low-density a-InGaZnO4 (ρ = 5.24 g/cm³), O atom (bonded to 3 In and 1 Zn; to 2 In and 1 Zn without the defect; 3.29 Å from the defect) at interstitial H (charge -1; as H on metal; nearest metals Zn at 1.6 Å, In at 2.0 Å, Ga at 2.9 Å, Ga at 3.1 Å and In at 3.3 Å); HSE06 on r2SCAN geometries (remark: such values missed their lab check; a learned potential made the glass; usually not the lowest form at this charge); oxygen-17 quadrupolar coupling C_Q: -3.66 MHz